DFT results

RaTe3 (space group P-421m, no. 113) was studied in r²SCAN+rVV10, where its energy separation ΔE to the next valence band equals 0.00 eV. Within r²SCAN+rVV10, Br9Ge2HgRb3 (space group P-3m1, no. 164) is found to have an energy separation ΔE to the next valence band of 1.37 eV. Within r2SCAN meta-GGA, Ag2SSe3Y2 (space group Cm, no. 8) is found to have an energy separation ΔE to the next valence band of 0.47 eV. Within r2SCAN meta-GGA, GePtSe (space group Pca21, no. 29) is found to have an energy separation ΔE to the next valence band of 0.14 eV.